{"formula": "Nb(CH₃O)₅ + N₂H₄ → Nb(NH₂NH)(CH₃O)₄ + CH₃OH protolysis transition state in the gas phase", "case": "along the singlet reaction coordinate", "xc": "ωB97X-D3(BJ)", "H···O separation in the nascent bond [Å]": 1.14, "Mayer bond index for the forming H-O bond": 0.59}
{"formula": "reactant complex of the gas-phase reaction MoCp2 + Si(OOH)(OSiH3)3 → MoH(OOSi(OSiH3)3)Cp2", "case": "triplet; second reactant: a molecular model of a hydroperoxide; surface modeled: silica", "xc": "ωB97X-D3(BJ)", "interatomic distance R(H-O) for the bond cleaved during the reaction [Å]": 0.99, "H-O Mayer bond order (bond broken by the reaction)": 0.89, "Mo–H distance (bond formed in the reaction) [Å]": 2.57, "Mo-H Mayer bond order (bond formed by the reaction)": 0.07, "Mo–O distance (bond formed in the reaction) [Å]": 3.53, "Mo-O Mayer bond order (bond formed by the reaction)": 0.00}
{"formula": "reactant complex of the gas-phase protolysis Ti(CH3CH(CH3)O)4 + HCl → Ti(CH3CH(CH3)O)3Cl + CH3CH(CH3)OH", "case": "S = 0", "xc": "ωB97X-D3(BJ)", "H–O distance (bond formed in the reaction) [Å]": 1.63, "H-O Mayer bond order (bond formed by the reaction)": 0.08}
{"formula": "gas-phase addition Mo((CH3)3CN)2Cl2 + H2O → Mo((CH3)3CNH)((CH3)3CN)(OH)Cl2", "xc": "ωB97X-D3(BJ)", "r_H–O (broken bond, product geometry) [Å]": 4.37, "Mayer bond order of the broken H-O bond in the product": 0.00, "r_Mo–O (new bond, product geometry) [Å]": 1.91, "Mayer bond order between the newly bonded Mo and O atoms in the product": 0.99, "r_H–N (new bond, product geometry) [Å]": 1.01, "Mayer bond order between the newly bonded H and N atoms in the product": 0.94}
{"formula": "reactant complex of the gas-phase protolysis Cu(dmap)2 + HN(CH3)2 → Cu(N(CH3)2)(dmap) + Hdmap", "case": "doublet; Hdmap: 1-dimethylamino-2-propanol, dmap: 1-dimethylamino-2-propoxide", "xc": "ωB97X-D3(BJ)", "H–O distance (bond formed in the reaction) [Å]": 2.57, "H-O Mayer bond order (bond formed by the reaction)": 0.00}